Crystal & Space group & Theory & Result & experimental value \\
\hline
tetragonal MgMnGe & P4/nmm, tetragonal & r²SCAN & bulk elastic modulus 68 GPa & - \\
tetragonal TlCm$_5$Se$_8$ & I-4, tetragonal & r2SCAN+rVV10 & average Bader volume of Tl 24.7 Å^3; mean atomic basin volume of curium from Bader analysis 20.0 Å^3; average Bader volume of Se 28.3 Å^3 & - \\
orthorhombic Sc$_6$Ni$_5$Ru & Cmmm, orthorhombic & r²SCAN & closest Sc–Ni contact distance 2.72 angstrom; closest Sc–Ru contact distance 2.74 angstrom & - \\
orthorhombic FrPa$_2$F$_{11}$ & Ibam, orthorhombic & r²SCAN & average Bader volume of Fr 40.8 Å^3; average Bader volume of Pa 15.4 Å^3; average Bader volume of F 16.9 Å^3 & - \\
tetragonal FeNi$_9$Ge$_2$ & P4/mmm, tetragonal & r²SCAN & normalized volume derivative of the magnetic moment, (V/M)(dM/dV) 0.63; bulk modulus (K) 212 GPa & - \\
orthorhombic ScZr$_3$Ir$_4$ & Pmmm, orthorhombic & r²SCAN & resistivity–mean free path product along the worst axis 14.9 ×10⁻¹⁶ Ω m² & - \\
monoclinic K$_2$FeF$_5$ & C2/m, monoclinic & r2SCAN+U & mean-field critical temperature 150 K; Curie-Weiss temperature θ$_{CW}$ -153 K; magnon bandwidth 15 meV; maximum spin-wave velocity 6.6 km/s; lowest magnon velocity 0.64 km/s & K2FeF5 (Pna21): Curie-Weiss temperature = -125 K (magnetic susceptibility) \\
orthorhombic Sr$_2$ScGaS$_5$ & Cmc2$_1$, orthorhombic & r²SCAN & Sc 3d PDOS per atom integrated over occupied states 1.6; Ga 4s PDOS per atom integrated over occupied states 1.0; centroid of the occupied Ga 4s PDOS (E$_{VBM}$ = 0) -7.48 eV; Ga 4p PDOS per atom integrated over occupied states 1.7; S 3p PDOS per atom integrated over occupied states 5.0; centroid of the occupied S 3p PDOS (E$_{VBM}$ = 0) -1.76 eV & - \\